DFT results

AgGdS2 [I41md] by PBEsol+SOC => magnetic moment 1.74 μB per atom